Simulation summary

| Formula | Space group | experiment | Method | Shear modulus [GPa] | Young's modulus [GPa] | Poisson ratio | Density [g/cm³] | Hydrostatic bulk modulus [GPa] | Universal anisotropy index |
|---|---|---|---|---|---|---|---|---|---|
| hexagonal FeGa2Al6 | P-62m, #189 | - | DFT (r2SCAN) | 47.1 | 120 | 0.28 | 4.27 | 86.3 | 0.29 |
| cubic HfSb | P2_13, #198 | - | DFT (r2SCAN) | 59.5 | 153 | 0.28 | 11.3 | 117 | 0.35 |
| Bi2Cu2O2TeSe | P4mm | - | DFT (r2SCAN) | 28.8 | 77.0 | 0.34 | 8.82 | 78.5 | 0.76 |
| cubic Ni6PtSb | Fm-3m, #225 | - | DFT (r2SCAN) | 82.8 | 218 | 0.31 | 11.3 | 196 | 0.37 |
| monoclinic C7H2Ag2O6 | C2/c, #15 | - | r²SCAN+rVV10 | 14.8 | 39.8 | 0.35 | 3.71 | 31.8 | 13 |
| orthorhombic VRuRhPt | Pmmm, #47 | - | DFT (r2SCAN) | 181 | 450 | 0.24 | 13.6 | 292 | 0.41 |
| rhombohedral AuGaS2 | R-3m, #166 | - | DFT (r2SCAN) | 24.9 | 67.8 | 0.36 | 6.81 | 72.4 | 9.8 |
| orthorhombic ZrFeAl4 | Pmma, #51 | - | DFT (r2SCAN) | 71.8 | 178 | 0.24 | 4.46 | 113 | 0.39 |
| monoclinic VTe3 | P2_1/m, #11 | - | r²SCAN+rVV10 | 12.4 | 31.1 | 0.26 | 6.45 | 20.0 | 2.2 |
| tetragonal TaV5Mo4 | P4/mmm, #123 | - | DFT (r2SCAN) | 47.1 | 132 | 0.40 | 9.35 | 226 | 2.2 |
| orthorhombic HfRuIrZn | Pmmm, #47 | - | DFT (r2SCAN) | 78.7 | 210 | 0.34 | 14.7 | 215 | 1.5 |
| cubic La3FeSb | Pm-3m, #221 | - | r²SCAN+rVV10 | 28.9 | 74.6 | 0.29 | 7.05 | 59.2 | 0.83 |
| Sr2ZnSi | Amm2 | - | DFT (r2SCAN) | 24.2 | 59.1 | 0.22 | 3.75 | 34.5 | 0.47 |
| hexagonal TiNbGa | P6_3/mmc, #194 | - | DFT (r2SCAN) | 87.1 | 220 | 0.26 | 7.17 | 154 | 0.18 |
| orthorhombic BaSrMnS3 | Pnma, #62 | - | r²SCAN+rVV10 | 28.9 | 73.0 | 0.26 | 4.11 | 51.3 | 0.05 |
| orthorhombic LaIrIn | Pnma, #62 | - | DFT (r2SCAN) | 25.3 | 70.1 | 0.39 | 10.7 | 102 | 0.94 |
| rhombohedral Ca3Bi2Te6 | R-3m, #166 | - | r²SCAN+rVV10 | 21.4 | 53.1 | 0.24 | 5.88 | 33.0 | 1.1 |
| monoclinic La2Zn2Al | C2/m, #12 | - | DFT (r2SCAN) | 22.6 | 58.8 | 0.30 | 5.83 | 49.5 | 2.1 |
| orthorhombic Ca2NiIrSn4 | Amm2, #38 | - | DFT (r2SCAN) | 38.4 | 97.9 | 0.27 | 7.63 | 69.7 | 0.79 |
| tetragonal ZnSnAs2 | P-4m2, #115 | ZnSnAs2 (I-42d): Young's modulus 97.7 GPa, density 5.53 g/cm³ (298 K, pycnometry) | r²SCAN+rVV10 | 35.8 | 90.9 | 0.27 | 5.56 | 65.6 | 0.61 |
| BaIr2O6 | R3 | - | DFT (r2SCAN) | 45.2 | 116 | 0.28 | 7.37 | 89.7 | 0.38 |
| tetragonal Sc3MgZn2 | P4/mmm, #123 | - | DFT (r2SCAN) | 38.4 | 96.5 | 0.26 | 4.00 | 65.7 | 2.8 |
| orthorhombic Nb2PtZn | Pmmm, #47 | - | DFT (r2SCAN) | 78.5 | 208 | 0.32 | 11.6 | 196 | 2.2 |
| monoclinic IrPd3B2 | C2/m, #12 | - | DFT (r2SCAN) | 51.8 | 143 | 0.38 | 11.6 | 195 | 2.7 |